Calculated properties

Within r2SCAN+D3(BJ), TiSnAg₂S₄ [Pmn2₁, No. 31] is found to have a formation enthalpy of -0.72 eV per atom. AlCuIrHf [F4̄3m, No. 216] was studied in BLYP, where its D(E) averaged from about 0.4 eV below to about 0.4 eV above EF equals 0.559 states/eV per atom. damiaoite (In₂Pt) was studied in WC, where its D(E) averaged from about 0.4 eV below to about 0.4 eV above EF equals 0.381 states/eV per atom. The neutral Pt vacancy (site 3 of 4) in CuPt₈Y₃ [Cm, No. 8] (36 atoms per supercell, pure elements as reference) was studied in PBEsol, where its E_form equals 2.27 eV. The (101̄0) surface plane of CuAu₂ [P6̄2m, No. 189] (slab thickness = 13.0 Å) was studied in vdW-DF3-opt1, where its electron work function equals 5.21 eV. The neutral Zn vacancy (site 1 of 5) in Zn₅MgSSe₅ [Cm, No. 8] (supercell of 36 atoms) was studied in r2SCAN0, where its calculated largest energy gap near the Fermi level equals 2.370 eV and its largest local spin magnetic moment μ_spin equals 0.365 μ_B. Within PBEsol+DMFT, the (100) surface plane of orthorhombic perovskite sodium iron trifluoride (slab thickness = 8.5 Å) is found to have a largest paramagnetic-state d-shell local moment at long times of 3.918 μ_B and a largest instantaneous d-shell magnetic moment of 3.929 μ_B. The (001) surface plane of FeHfGe [P4/nmm, No. 129] (slab thickness = 12.4 Å) was studied in r2SCAN+rVV10, where its surface energy equals 1.36 J m-2.